Relaxed structures from a DFT study of these cases:
- C on O's site with added H near the interface of amorphous SiO2 on amorphous InGaZnO4
- C on O's site near the interface of amorphous SiO2 on amorphous InGaZnO4

They can include metastable forms and reference structures, such as a clean host or a free molecule. Learned potentials proposed many of the starting structures, and made any amorphous part.

A periodic cell (CGa20HIn20O149Si35Zn20, charge +7), relaxed in r2SCAN:
246
Lattice="11 0 0 0 11 0 0 0 26.3236" pbc="T T T"
Si 9.385 10.051 0.09
Zn 8.77 2.073 0.333
Zn 0.676 5.736 0.297
O 7.728 10.048 0.276
O 9.949 0.544 0.448
O 6.747 1.864 0.464
O 1.831 7.37 0.534
O 4.646 10.303 0.451
O 2.053 2.37 0.658
O 4.676 3.72 0.651
Ga 6.302 0.126 0.822
O 1.915 10.29 0.75
O 9.79 5.945 0.926
In 5.613 5.774 1.034
O 10.176 9.068 1.126
O 6.917 7.434 1.167
In 0.778 0.896 1.49
Ga 1.137 8.687 1.71
O 9.13 3.279 1.822
Zn 2.983 3.683 1.848
In 8.921 7.515 1.831
O 1.175 4.765 2.022
Ga 10.678 3.798 2.607
Zn 4.563 9.671 2.588
O 6.216 10.833 2.631
O 4.357 5.703 2.673
O 2.763 8.754 2.857
Zn 7.811 2.691 2.993
O 0.16 7.58 2.982
O 0.482 2.195 3.096
O 0.525 10.41 3.191
O 5.991 2.944 3.25
O 3.653 0.203 3.533
Zn 0.954 5.931 3.598
O 8.403 8.575 3.617
O 3.421 3.446 3.746
O 6.95 5.515 3.675
Zn 3.688 7.213 3.652
Ga 5.221 4.531 3.843
Zn 7.723 10.408 3.858
Ga 2.207 10.244 4.016
In 5.301 1.247 4.129
O 8.524 1.209 4.057
Zn 6.892 7.394 4.226
O 10.339 4.663 4.294
O 5.208 8.366 4.29
In 10.365 8.762 4.492
In 10.586 1.01 4.576
O 2.385 6.314 4.907
Ga 2.66 2.493 5.072
In 8.35 4.951 5.169
O 1.686 0.941 5.303
O 6.509 0.019 5.439
O 1.705 9.252 5.52
O 4.93 5.104 5.722
O 9.761 10.334 5.665
O 7.174 3.324 5.762
O 4.352 2.148 5.939
Zn 5.358 9.458 5.856
O 10.837 7.348 6.025
O 7.826 6.834 6.056
Zn 10.889 3.923 6.158
Ga 1.667 7.54 6.176
In 7.959 1.439 6.298
O 10.057 2.134 6.296
O 1.868 3.726 6.34
Ga 3.144 5.181 6.378
Ga 5.607 3.586 6.793
Zn 6.204 6.449 7.032
O 4 10.372 6.951
In 1.818 10.77 7.049
O 9.444 4.894 7.112
Ga 9.66 6.732 7.319
Ga 4.561 1.043 7.537
O 2.616 6.61 7.456
Zn 9.72 10.027 7.57
O 5.758 8.344 7.654
O 6.129 1.969 7.761
O 3.904 4.13 7.934
O 6.429 4.829 8.13
O 9.039 8.259 8.18
O 7.814 10.698 8.176
O 0.167 0.085 8.258
O 2.823 1.374 8.316
Zn 10.422 1.867 8.277
Ga 2.384 3.178 8.434
Ga 7.35 8.929 8.351
O 1.984 9.047 8.374
O 8.547 2.25 8.576
O 0.028 6.38 8.764
O 0.588 3.364 8.918
Ga 7.841 3.915 8.92
In 4.093 9.407 8.887
Ga 7.037 1.091 9.316
In 1.797 7.209 9.338
O 5.151 0.253 9.37
Zn 5.024 4.141 9.685
Ga 10.726 4.829 9.672
O 4.019 7.405 9.797
O 8.855 5.141 9.945
Zn 0.987 10.031 9.909
O 6.665 3.076 10.232
O 7.279 8.287 10.223
O 3.293 3.215 10.308
In 3.518 1.151 10.605
O 2.856 10.208 10.556
Ga 8.326 6.674 10.849
C 4.652 6.963 10.819
H 6.482 8.409 10.766
O 10.538 10.787 10.847
O 5.127 5.794 10.859
O 7.587 0.491 11.045
O 1.557 8.145 11.209
O 0.606 5.061 11.319
O 9.585 7.794 11.53
In 8.815 9.839 11.527
O 9.689 2.675 11.588
Zn 2.057 3.718 11.701
O 4.871 7.733 11.857
Ga 10.759 1.196 12.019
In 7.644 2.393 12.018
O 1.534 1.79 12.107
O 7.503 6.259 12.424
O 4.108 0.348 12.452
In 0.459 6.991 12.531
In 2.851 9.406 12.585
Zn 10.514 4.011 12.727
O 5.759 2.534 12.95
Ga 5.803 6.328 13.002
O 9.909 10.956 13.341
O 4.446 5.184 13.386
O 7.696 9.279 13.384
Si 5.017 1.175 13.483
O 2.163 4.102 13.636
O 2.296 6.832 13.551
Zn 8.746 7.616 13.584
O 10.156 5.66 13.669
O 1.434 10.426 13.793
O 10.613 8.411 13.879
O 6.136 0.17 14.05
O 8.237 2.104 14.131
O 10.822 2.596 14.113
Si 2.946 5.475 14.061
Si 10.938 9.947 14.224
Zn 8.093 0.162 14.272
In 1.871 1.913 14.274
Ga 6.021 9.309 14.275
O 4.105 9.201 14.434
O 4.043 1.864 14.613
O 6.176 7.416 14.559
In 5.137 3.64 14.828
Si 9.493 2.575 15.071
O 6.614 4.953 15.055
Si 9.786 5.517 15.264
O 8.563 6.643 15.438
O 9.184 4.071 15.58
O 3.402 5.403 15.633
Si 6.932 6.393 15.653
O 10.498 10.192 15.764
Si 4.019 9.411 16.102
O 0.077 5.768 16.156
O 9.679 1.602 16.334
O 1.745 1.773 16.255
O 5.591 9.996 16.262
O 7.967 10.726 16.393
O 2.882 10.399 16.568
Si 9.57 0.048 16.77
O 4.431 3.57 16.966
O 4.13 8.064 16.952
O 6.476 6.799 17.11
O 6.096 1.528 17.175
Si 3.447 4.917 17.193
Si 6.544 10.96 17.221
Si 2.369 0.774 17.329
O 1.954 4.651 17.679
Si 0.521 5.447 17.693
Si 5.133 7.23 17.946
Si 4.912 2.332 18
O 3.671 1.344 18.126
O 4.271 5.876 18.18
O 0.681 6.913 18.324
O 9.822 10.697 18.292
O 10.438 4.526 18.439
O 1.291 0.427 18.452
O 6.55 10.444 18.726
Si 10.881 0.553 19.221
O 10.191 2.004 19.224
O 5.729 8.01 19.22
O 5.401 3.012 19.36
O 2.69 8.088 19.583
Si 10.334 3.524 19.721
Si 1.26 7.341 19.765
Si 5.915 9.5 19.906
O 4.406 9.928 20.279
O 3.188 3.916 20.401
O 0.257 8.35 20.52
O 0.687 3.549 20.578
O 9.069 3.973 20.631
O 1.514 6.011 20.624
Si 4.769 3.776 20.667
O 0.096 10.963 20.685
O 5.343 5.287 20.833
Si 3.4 8.802 20.866
Si 1.85 4.512 21.081
O 6.753 9.618 21.265
Si 0.665 9.643 21.425
O 4.155 7.625 21.715
O 2.261 9.581 21.699
O 5.024 2.915 22
Si 5.088 6.338 22.05
Si 8.854 3.849 22.227
O 6.541 6.879 22.462
O 7.579 2.941 22.576
O 1.986 4.566 22.691
O 8.962 7.949 22.821
Si 6.842 10.286 22.771
O 6.132 0.735 22.851
O 10.24 3.297 22.858
O 10.979 9.619 22.868
Si 6.148 2.331 23.004
O 8.634 5.3 22.965
O 8.441 10.53 22.988
Si 7.955 6.758 23.187
O 4.434 5.464 23.278
Si 9.493 9.378 23.381
Si 3.012 4.94 23.866
O 6.224 9.361 23.939
Si 10.654 3.326 24.414
O 5.78 2.768 24.544
O 0.795 2.208 24.709
O 3.054 3.583 24.788
O 2.505 6.221 24.761
O 7.741 6.788 24.818
O 10.992 4.798 25.049
O 9.635 9.378 24.994
O 9.195 3.072 25.146
O 3.031 9.001 25.127
O 3.038 0.801 25.171
Si 2.288 2.265 25.353
In 8.813 5.133 25.626
In 6.442 8.299 25.614
Si 3.008 7.46 25.685
Si 3.167 10.388 25.971
Si 5.937 3.174 26.096
O 4.567 7.189 26.136
O 6.933 4.469 26.311

A periodic cell (CGa20HIn20O149Si35Zn20, charge +7), relaxed in r2SCAN:
246
Lattice="11 0 0 0 11 0 0 0 26.3236" pbc="T T T"
O 6.942 4.478 0.03
Si 9.406 10.067 0.077
O 7.744 10.061 0.242
Zn 8.784 2.063 0.343
Zn 0.656 5.726 0.295
O 4.651 10.279 0.413
O 9.972 0.549 0.475
O 6.757 1.862 0.515
O 2.042 2.357 0.65
O 1.815 7.358 0.562
O 4.681 3.716 0.68
Ga 6.298 0.11 0.813
O 1.925 10.271 0.761
O 9.771 5.94 0.915
In 5.635 5.782 1.096
O 10.173 9.061 1.109
O 6.896 7.469 1.171
In 0.807 0.878 1.52
Ga 1.113 8.684 1.733
O 9.101 3.251 1.85
Zn 2.958 3.692 1.826
In 8.908 7.52 1.801
O 1.125 4.73 2.013
Ga 10.651 3.75 2.625
O 4.255 5.657 2.634
Zn 4.506 9.654 2.583
O 6.159 10.795 2.611
O 2.721 8.729 2.895
Zn 7.752 2.615 2.968
O 0.111 7.568 2.984
O 0.491 2.171 3.135
O 0.506 10.372 3.197
O 5.939 2.889 3.254
O 3.581 0.183 3.511
O 6.84 5.492 3.573
Zn 0.899 5.91 3.561
Zn 3.669 7.182 3.644
O 8.356 8.544 3.592
O 3.364 3.378 3.721
Ga 5.115 4.468 3.799
Zn 7.662 10.364 3.826
O 8.503 1.144 4.017
In 5.229 1.202 4.134
Ga 2.167 10.214 4.078
Zn 6.83 7.371 4.174
O 10.271 4.636 4.296
O 5.157 8.344 4.309
In 10.284 8.714 4.509
In 10.562 0.948 4.57
O 2.349 6.242 4.852
Ga 2.573 2.452 5.056
In 8.265 4.914 5.058
O 1.656 0.865 5.344
O 6.466 10.97 5.396
O 1.657 9.207 5.584
O 7.162 3.277 5.71
O 4.859 5.036 5.662
O 9.722 10.299 5.673
O 4.266 2.121 5.936
O 10.794 7.211 5.947
Zn 5.332 9.421 5.912
O 7.793 6.766 5.963
Zn 10.803 3.89 6.147
Ga 1.617 7.455 6.077
In 7.927 1.37 6.241
O 10.021 2.099 6.254
O 1.785 3.707 6.301
Ga 3.092 5.128 6.36
Ga 5.568 3.533 6.708
Zn 6.158 6.459 6.972
O 3.98 10.335 7.029
In 1.787 10.709 7.137
O 9.311 4.825 7.176
Ga 9.62 6.677 7.281
O 2.617 6.636 7.391
Ga 4.468 1.037 7.565
O 6.091 1.887 7.647
O 5.744 8.308 7.639
Zn 9.674 10.028 7.596
O 3.814 4.115 7.914
O 6.369 4.808 7.986
O 9.036 8.227 8.059
Zn 10.398 1.83 8.23
O 7.75 10.627 8.171
O 0.12 0.055 8.305
O 2.745 1.351 8.366
Ga 7.338 8.827 8.422
O 8.516 2.231 8.485
Ga 2.321 3.156 8.481
Ga 7.896 3.973 8.644
O 2.059 9.137 8.606
O 0.041 6.344 8.701
O 0.512 3.361 8.911
In 4.168 9.422 9.032
Ga 6.992 1.099 9.206
In 1.823 7.18 9.268
O 5.057 0.333 9.438
Zn 4.993 4.178 9.583
Ga 10.633 4.839 9.644
O 8.767 5.123 9.898
O 4.013 7.417 9.875
O 6.593 3.087 10
Zn 1.024 9.909 10.145
O 7.26 8.253 10.208
O 3.23 3.225 10.299
In 3.413 1.15 10.726
O 5.277 5.814 10.754
Ga 8.171 6.676 10.789
C 4.702 6.931 10.849
O 7.579 0.533 10.926
O 2.991 10.143 10.929
O 10.401 10.582 10.857
O 1.478 8.038 11.173
O 0.455 4.999 11.326
In 8.552 9.678 11.272
O 9.529 7.679 11.53
Zn 1.913 3.694 11.61
In 7.497 2.477 11.748
O 9.524 2.62 11.683
Ga 10.548 1.077 11.899
O 1.26 1.781 11.92
O 4.8 7.591 11.977
O 7.535 6.184 12.461
In 0.346 6.891 12.479
In 2.753 8.966 12.717
O 3.69 1.256 12.832
Zn 10.422 3.937 12.763
O 5.866 2.841 12.929
H 4.816 4.201 13.088
Ga 5.874 6.317 13.092
O 4.448 5.125 13.202
O 7.732 9.322 13.336
O 9.926 0.051 13.422
O 6.102 0.237 13.485
O 2.183 4.012 13.543
O 2.32 6.734 13.458
Zn 8.748 7.615 13.514
Si 5.093 1.528 13.579
O 10.142 5.589 13.73
O 1.432 10.343 13.744
O 10.611 8.395 13.836
In 1.867 1.766 14.007
Si 2.951 5.35 14.033
Zn 8.075 0.214 14.104
Ga 6.013 9.431 14.056
O 10.78 2.648 14.207
Si 10.918 9.935 14.198
O 4.149 9.279 14.387
O 8.111 2.126 14.587
O 6.207 7.525 14.553
O 6.497 5.114 15.033
O 4.819 1.976 15.079
Si 9.568 2.589 15.263
Si 9.79 5.525 15.322
In 6.418 3.156 15.503
O 8.595 6.684 15.453
O 3.423 5.446 15.567
O 9.126 4.096 15.736
Si 6.96 6.523 15.659
O 10.52 10.147 15.759
O 2.062 1.904 15.974
Si 4.12 9.582 16.047
O 5.634 10.315 16.102
O 0.113 5.73 16.172
O 8.037 10.807 16.436
O 9.883 1.603 16.481
O 2.895 10.467 16.496
Si 9.657 0.025 16.797
O 4.318 8.287 16.946
O 4.646 3.709 17.12
Si 3.554 4.966 17.12
O 6.554 6.89 17.137
Si 6.613 0.07 17.213
Si 2.471 0.917 17.158
O 6.317 1.719 17.314
O 2.066 4.643 17.635
Si 0.623 5.413 17.694
Si 5.194 7.34 17.942
O 3.787 1.367 18.025
Si 4.969 2.422 18.096
O 4.263 6.036 18.094
O 1.287 0.753 18.212
O 0.756 6.887 18.317
O 9.948 10.664 18.315
O 10.545 4.486 18.449
O 6.467 10.497 18.684
Si 10.987 0.628 19.158
O 10.157 2 19.31
O 5.774 8.052 19.26
O 5.434 2.938 19.526
O 2.728 8.079 19.611
Si 10.366 3.529 19.76
Si 1.289 7.341 19.767
Si 5.911 9.554 19.917
O 4.402 9.94 20.324
O 3.203 3.952 20.413
O 0.283 8.377 20.488
O 0.408 0.009 20.559
O 0.714 3.534 20.626
O 9.097 4.038 20.637
O 1.492 6.018 20.652
Si 4.762 3.776 20.761
O 5.377 5.271 20.89
Si 3.432 8.777 20.906
Si 1.862 4.526 21.109
O 6.779 9.699 21.251
Si 0.73 9.664 21.386
O 4.195 7.608 21.741
O 2.292 9.5 21.779
O 4.948 2.944 22.122
Si 5.127 6.335 22.096
Si 8.845 3.886 22.228
O 7.534 3.012 22.546
O 6.579 6.899 22.477
O 2.023 4.581 22.712
O 8.991 7.991 22.834
O 10.944 9.745 22.769
Si 6.833 10.32 22.782
O 6.128 0.77 22.868
O 10.212 3.288 22.858
Si 6.139 2.361 23.047
O 8.662 5.331 22.995
O 8.422 10.573 23.023
Si 7.99 6.798 23.209
O 4.468 5.483 23.337
Si 9.507 9.438 23.366
Si 3.041 4.93 23.901
O 6.204 9.368 23.922
Si 10.642 3.315 24.412
O 5.822 2.769 24.597
O 0.793 2.206 24.689
O 3.073 3.556 24.797
O 2.505 6.186 24.809
O 7.761 6.828 24.837
O 10.978 4.789 25.043
O 9.717 9.444 24.971
O 9.184 3.058 25.147
O 3.011 8.971 25.131
O 3.019 0.778 25.161
Si 2.281 2.246 25.346
In 8.803 5.129 25.613
In 6.4 8.307 25.61
Si 2.998 7.441 25.719
Si 3.158 10.366 25.962
Si 5.952 3.177 26.148
O 4.559 7.181 26.168

A periodic cell (CGa20HIn20O149Si35Zn20, charge +7), relaxed in r2SCAN:
246
Lattice="11 0 0 0 11 0 0 0 26.3236" pbc="T T T"
Si 9.378 10.032 0.083
Zn 8.764 2.042 0.286
Zn 0.685 5.725 0.256
O 7.722 10.041 0.27
O 9.953 0.526 0.415
O 6.745 1.849 0.445
O 4.641 10.291 0.433
O 1.833 7.361 0.533
O 2.051 2.343 0.628
O 4.675 3.704 0.634
O 1.913 10.272 0.728
Ga 6.29 0.116 0.807
O 9.799 5.928 0.912
In 5.625 5.759 1.023
O 10.167 9.06 1.128
O 6.915 7.425 1.158
In 0.776 0.878 1.463
Ga 1.137 8.683 1.7
O 9.128 3.25 1.771
Zn 2.985 3.655 1.819
In 8.918 7.494 1.813
O 1.175 4.728 1.964
Ga 10.671 3.772 2.555
O 4.355 5.673 2.643
Zn 4.566 9.668 2.594
O 6.207 10.828 2.618
O 2.768 8.749 2.848
Zn 7.811 2.662 2.944
O 0.164 7.574 2.963
O 0.484 2.179 3.066
O 5.996 2.919 3.225
O 0.528 10.395 3.167
O 3.647 0.209 3.518
Zn 0.935 5.9 3.519
O 6.946 5.494 3.63
Zn 3.72 7.203 3.598
O 8.389 8.564 3.593
O 3.428 3.4 3.715
Ga 5.222 4.503 3.815
Zn 7.715 10.399 3.833
O 8.523 1.196 4.025
Ga 2.207 10.246 3.998
In 5.298 1.24 4.128
O 10.327 4.639 4.235
Zn 6.883 7.371 4.217
O 5.21 8.364 4.288
In 10.584 1.01 4.548
In 10.339 8.759 4.457
O 2.398 6.245 4.796
Ga 2.658 2.474 5.051
In 8.337 4.921 5.133
O 1.68 0.927 5.294
O 6.515 0.015 5.427
O 1.724 9.249 5.507
O 9.777 10.34 5.632
O 7.163 3.295 5.746
O 4.929 5.048 5.681
O 4.339 2.135 5.947
O 10.857 7.301 5.931
Zn 5.408 9.432 5.887
O 7.82 6.804 6.006
Ga 1.681 7.496 5.986
Zn 10.893 3.928 6.099
In 7.957 1.426 6.28
O 10.046 2.139 6.263
O 1.865 3.722 6.307
Ga 3.16 5.154 6.32
Ga 5.611 3.575 6.783
O 9.46 4.894 7.046
O 4.01 10.35 6.964
In 1.832 10.75 7.036
Zn 6.257 6.475 7.083
O 2.697 6.684 7.3
Ga 9.684 6.723 7.252
Ga 4.541 1.032 7.543
Zn 9.701 10.067 7.535
O 5.826 8.36 7.65
O 6.105 1.954 7.781
O 3.866 4.165 7.939
O 9.105 8.278 8.048
O 6.418 4.814 8.105
O 0.161 0.127 8.232
Zn 10.409 1.919 8.236
O 7.811 10.688 8.204
O 2.795 1.372 8.324
Ga 2.366 3.189 8.436
Ga 7.415 8.883 8.469
O 2.022 9.123 8.478
O 8.533 2.269 8.566
O 0.062 6.349 8.708
O 0.575 3.383 8.918
Ga 7.819 3.926 8.948
In 4.171 9.387 8.913
In 1.857 7.174 9.133
Ga 7.043 1.097 9.311
O 5.076 0.248 9.396
Zn 5.004 4.148 9.69
Ga 10.702 4.848 9.687
O 4.098 7.401 9.73
Zn 0.933 10.149 9.846
O 8.838 5.172 9.924
O 6.646 3.09 10.242
O 7.371 8.307 10.241
O 3.26 3.213 10.31
In 3.448 1.137 10.583
O 2.72 10.174 10.732
O 5.239 5.826 10.806
Ga 8.261 6.735 10.826
C 4.718 6.98 10.78
O 10.461 10.65 10.895
O 7.544 0.516 11.046
O 1.772 7.685 11.176
O 0.528 4.992 11.362
In 8.627 9.728 11.405
O 9.671 2.603 11.597
O 9.632 7.719 11.575
Zn 1.985 3.667 11.695
H 2.505 7.261 11.659
O 4.788 7.699 11.859
Ga 10.709 1.105 12.019
In 7.633 2.402 12.028
O 1.482 1.736 12.122
O 4.159 0.46 12.441
O 7.519 6.264 12.452
In 0.371 6.914 12.59
Zn 10.438 3.962 12.737
In 2.936 9.706 12.761
O 5.795 2.599 13.009
Ga 5.805 6.38 12.967
O 9.955 0 13.425
O 4.475 5.209 13.389
O 7.73 9.306 13.422
Si 5.055 1.242 13.521
O 2.264 6.772 13.53
O 2.213 4.058 13.621
Zn 8.747 7.617 13.583
O 10.103 5.604 13.717
O 10.664 8.423 13.894
O 1.441 10.496 13.945
Si 2.964 5.442 14.049
O 6.148 0.193 14.061
O 8.251 2.131 14.164
O 10.826 2.676 14.192
Zn 8.127 0.185 14.255
In 1.842 1.958 14.321
Ga 6.065 9.332 14.32
Si 10.935 9.957 14.288
O 4.124 9.241 14.477
O 4.052 1.888 14.641
O 6.167 7.436 14.565
In 5.141 3.678 14.87
Si 9.49 2.594 15.13
O 6.611 4.966 15.172
Si 9.75 5.509 15.315
O 8.555 6.668 15.461
O 3.402 5.385 15.629
O 9.156 4.071 15.687
Si 6.924 6.433 15.679
O 10.472 10.137 15.828
Si 4.028 9.452 16.149
O 0.063 5.795 16.168
O 1.775 1.836 16.307
O 5.602 10.014 16.289
O 9.705 1.583 16.358
O 7.961 10.741 16.426
O 2.896 10.45 16.596
Si 9.562 0.037 16.81
O 4.415 3.576 16.999
O 4.108 8.099 16.987
O 6.482 6.9 17.125
O 6.089 1.544 17.204
Si 3.446 4.931 17.204
Si 6.549 10.982 17.254
Si 2.373 0.815 17.372
O 1.951 4.696 17.695
Si 0.516 5.485 17.703
Si 4.911 2.35 18.033
Si 5.129 7.264 17.966
O 3.671 1.363 18.191
O 4.288 5.894 18.172
O 0.676 6.952 18.334
O 9.808 10.706 18.34
O 10.437 4.56 18.445
O 1.278 0.442 18.469
O 6.538 10.462 18.757
Si 10.873 0.576 19.246
O 10.184 2.028 19.229
O 5.705 8.027 19.257
O 5.417 3.038 19.381
O 2.689 8.112 19.608
Si 10.331 3.55 19.718
Si 1.253 7.373 19.777
Si 5.908 9.515 19.937
O 4.404 9.951 20.323
O 3.188 3.954 20.388
O 0.252 8.388 20.528
O 0.688 3.57 20.571
O 9.06 4 20.62
O 1.495 6.038 20.634
O 0.101 0.003 20.716
Si 4.764 3.802 20.676
O 5.343 5.31 20.85
Si 3.395 8.821 20.896
Si 1.846 4.536 21.075
O 6.761 9.616 21.285
Si 0.661 9.672 21.444
O 4.141 7.638 21.746
O 2.255 9.601 21.726
O 4.999 2.93 22.007
Si 5.08 6.354 22.07
Si 8.841 3.854 22.211
O 7.562 2.949 22.547
O 6.532 6.896 22.486
O 1.986 4.573 22.683
O 6.123 0.742 22.833
O 10.229 3.291 22.829
O 8.958 7.95 22.808
Si 6.834 10.293 22.786
O 10.968 9.635 22.883
Si 6.136 2.337 22.989
O 8.625 5.299 22.964
O 8.431 10.534 23.02
Si 7.955 6.761 23.189
O 4.432 5.469 23.292
Si 9.484 9.373 23.386
Si 3.01 4.928 23.865
O 6.2 9.383 23.957
Si 10.648 3.311 24.384
O 5.781 2.764 24.532
O 0.79 2.194 24.676
O 3.054 3.559 24.767
O 2.494 6.193 24.778
O 7.753 6.79 24.821
O 10.983 4.783 25.021
O 9.624 9.335 24.999
O 3.03 0.777 25.139
O 9.188 3.057 25.111
O 3.031 8.978 25.111
Si 2.283 2.241 25.323
In 8.816 5.117 25.613
In 6.438 8.293 25.61
Si 3.009 7.444 25.684
Si 3.166 10.37 25.95
Si 5.937 3.162 26.083
O 4.569 7.173 26.128
O 6.936 4.455 26.298

A periodic cell (CGa20HIn20O149Si35Zn20, charge +5), relaxed in r2SCAN:
246
Lattice="11 0 0 0 11 0 0 0 26.3236" pbc="T T T"
Si 9.39 10.04 0.111
O 7.732 10.039 0.27
O 6.747 1.836 0.405
Zn 8.776 2.073 0.389
Zn 0.661 5.707 0.354
O 4.695 10.254 0.372
O 9.959 0.532 0.471
O 2.042 2.343 0.647
O 4.669 3.695 0.614
O 1.812 7.353 0.557
Ga 6.298 0.117 0.821
O 1.96 10.256 0.763
O 9.768 5.938 0.909
In 5.625 5.748 1.057
O 10.164 9.048 1.145
O 6.894 7.432 1.198
In 0.806 0.838 1.51
In 8.915 7.491 1.847
Ga 1.159 8.663 1.779
O 9.132 3.244 1.887
Zn 2.989 3.645 1.856
O 1.173 4.718 2.049
O 6.237 10.771 2.614
Ga 10.704 3.717 2.651
O 4.344 5.596 2.664
Zn 4.648 9.547 2.696
O 2.808 8.667 2.88
O 0.155 7.516 2.985
O 0.509 2.112 3.119
Zn 7.849 2.617 3.109
O 5.998 2.846 3.142
O 0.594 10.311 3.172
O 3.707 0.093 3.557
O 8.417 8.502 3.644
O 3.45 3.269 3.714
O 6.97 5.417 3.674
Zn 0.934 5.875 3.666
Zn 3.711 7.109 3.686
Ga 5.24 4.414 3.813
Zn 7.743 10.33 3.84
O 8.599 1.085 4.038
In 5.324 1.195 4.13
Ga 2.255 10.163 4.057
O 10.372 4.577 4.32
Zn 6.925 7.283 4.283
O 5.245 8.275 4.297
In 10.381 8.67 4.532
In 10.639 0.927 4.62
O 2.409 6.24 4.919
Ga 2.7 2.405 5.107
In 8.361 4.825 5.204
O 1.727 0.842 5.333
O 6.537 10.931 5.407
O 1.737 9.179 5.549
O 7.196 3.125 5.61
O 4.917 4.91 5.64
O 9.823 10.259 5.691
Zn 5.442 9.357 5.905
O 4.385 2.013 5.952
O 7.931 6.74 6.023
O 10.904 7.235 5.995
Zn 10.941 3.841 6.201
Ga 1.725 7.473 6.225
In 7.995 1.293 6.325
O 10.068 2.049 6.327
O 1.914 3.65 6.346
Ga 3.204 5.116 6.403
Ga 5.657 3.468 6.731
O 4.049 10.216 7.035
O 9.496 4.811 7.088
In 1.898 10.675 7.115
Zn 6.413 6.451 7.223
Ga 9.695 6.663 7.288
O 2.691 6.552 7.477
Ga 4.629 0.899 7.569
O 5.959 8.312 7.57
Zn 9.813 9.97 7.606
O 6.199 1.857 7.727
O 3.97 4.057 7.928
O 6.586 4.681 7.889
O 9.117 8.219 8.122
O 7.908 10.688 8.183
O 0.233 0.058 8.297
O 2.887 1.324 8.315
Zn 10.441 1.822 8.325
O 1.973 8.956 8.407
Ga 2.436 3.133 8.463
Ga 7.446 8.908 8.489
O 8.586 2.239 8.671
O 0.039 6.302 8.702
O 0.62 3.335 8.926
Ga 7.851 3.898 8.965
In 4.17 9.143 8.985
Ga 7.08 1.057 9.318
O 5.205 0.151 9.363
In 1.71 7.165 9.409
Zn 5.004 4.25 9.7
Ga 10.685 4.794 9.664
O 5.483 6.314 9.653
C 4.412 6.955 9.793
O 8.838 5.201 9.886
Zn 0.962 9.987 9.986
O 6.596 3.154 10.216
O 3.321 3.163 10.307
O 3.414 6.318 10.298
O 7.339 8.421 10.295
In 3.606 1.087 10.53
O 2.872 10.165 10.573
Ga 8.133 6.714 10.841
O 10.41 10.749 10.832
O 7.533 0.578 11.082
O 1.348 8.284 11.218
O 0.571 5.073 11.296
In 8.65 9.789 11.429
H 5.741 8.531 11.451
O 9.627 2.715 11.592
Zn 2.037 3.719 11.631
O 9.403 7.672 11.779
Ga 10.645 1.184 11.975
In 7.583 2.51 12.012
O 7.098 5.842 12.038
O 1.39 1.845 12.1
O 5.169 8.346 12.232
O 3.999 0.448 12.473
In 0.37 7.009 12.516
In 2.776 9.427 12.613
Zn 10.538 4.008 12.72
Ga 5.702 6.55 12.85
O 5.711 2.583 12.957
O 4.407 5.339 13.227
O 9.907 0.052 13.39
O 7.713 9.378 13.381
Si 4.952 1.23 13.496
O 2.249 6.936 13.499
O 2.169 4.172 13.56
O 10.16 5.65 13.682
Zn 8.862 7.878 13.77
O 1.438 10.562 13.841
O 10.714 8.509 13.936
Ga 5.86 9.282 13.851
O 6.046 0.157 13.996
Si 2.922 5.565 13.951
O 8.189 2.146 14.15
In 1.812 1.927 14.234
O 10.786 2.703 14.188
Zn 8.008 0.202 14.267
Si 10.942 10.069 14.257
O 6.194 7.446 14.462
O 4.04 9.292 14.476
O 4.004 1.951 14.624
In 5.076 3.761 14.718
Si 9.436 2.632 15.095
O 6.551 4.977 15.217
Si 9.748 5.538 15.251
O 8.537 6.695 15.373
O 3.421 5.46 15.526
O 9.11 4.125 15.623
Si 6.892 6.469 15.605
O 10.463 10.265 15.796
Si 3.996 9.558 16.121
O 1.722 1.874 16.233
O 0.016 5.835 16.167
O 9.628 1.674 16.373
O 5.45 10.246 16.389
O 7.92 10.788 16.436
O 2.768 10.459 16.582
Si 9.518 0.118 16.788
O 4.405 3.65 16.924
O 6.496 7.015 17.043
O 4.1 8.185 16.951
Si 3.467 5.014 17.108
O 6.154 1.671 17.234
Si 6.507 0.078 17.272
Si 2.341 0.874 17.306
O 1.974 4.778 17.623
Si 0.516 5.516 17.677
Si 5.139 7.355 17.888
Si 4.901 2.437 17.96
O 3.681 1.417 18.071
O 4.316 5.966 18.086
O 0.66 6.976 18.331
O 9.819 10.768 18.309
O 1.277 0.605 18.474
O 10.471 4.574 18.454
O 6.558 10.559 18.79
Si 10.861 0.641 19.228
O 5.713 8.091 19.205
O 10.117 2.069 19.283
O 5.359 3.114 19.337
O 2.682 8.11 19.613
Si 10.325 3.591 19.741
Si 1.237 7.389 19.772
Si 5.906 9.569 19.911
O 4.393 9.974 20.312
O 3.168 4.002 20.421
O 0.237 8.415 20.51
O 0.681 3.575 20.597
O 1.445 6.058 20.647
O 0.101 0.029 20.686
Si 4.75 3.841 20.658
O 9.085 4.095 20.664
O 5.334 5.346 20.843
Si 3.393 8.839 20.885
Si 1.821 4.565 21.099
O 6.735 9.631 21.285
Si 0.65 9.701 21.419
O 4.141 7.666 21.75
O 2.244 9.62 21.708
O 5.022 2.947 21.971
Si 5.069 6.374 22.073
Si 8.848 3.892 22.248
O 7.574 2.963 22.54
O 6.525 6.898 22.501
O 1.954 4.605 22.707
O 6.122 0.758 22.84
Si 6.822 10.3 22.787
O 10.223 3.319 22.878
O 8.954 7.961 22.85
O 10.954 9.661 22.855
Si 6.141 2.357 22.977
O 8.606 5.316 23.044
O 8.421 10.543 23.015
Si 7.931 6.79 23.239
O 4.41 5.475 23.281
Si 9.484 9.398 23.399
Si 2.997 4.931 23.881
O 6.208 9.377 23.956
Si 10.647 3.308 24.436
O 5.783 2.804 24.511
O 0.789 2.182 24.691
O 3.044 3.546 24.759
O 2.497 6.189 24.802
O 7.718 6.828 24.864
O 9.665 9.396 25.004
O 10.997 4.772 25.076
O 3.021 8.963 25.125
O 3.032 0.77 25.163
O 9.193 3.046 25.17
Si 2.28 2.233 25.347
In 8.805 5.129 25.613
Si 2.993 7.435 25.719
In 6.39 8.332 25.662
Si 3.188 10.354 25.965
Si 5.94 3.16 26.078
O 4.553 7.165 26.165
O 6.937 4.455 26.307
